Simulation summary

According to transition-state theory on rev-vdW-DF2//r²SCAN+rVV10, the reaction O-H* + GaMe3 → O-GaMe2* + CH4 (GaMe3 = trimethylgallium) on amorphous SiO2 with 4.1 OH per nm² (1.45 nm² cell, gas at 10 Pa) (remark: this method missed its lab check on sticking probabilities; one patch of a glass that a learned potential made; the slab has a lower form) has a log10(net TOF / s⁻¹) at 150 °C, without competing reactions of 3.0, a log10(net TOF / s⁻¹) at 250 °C, without competing reactions of 2.2, a log10(net TOF / s⁻¹) at 350 °C, without competing reactions of 1.7 and a log10(net TOF / s⁻¹) at 450 °C, without competing reactions of 1.4.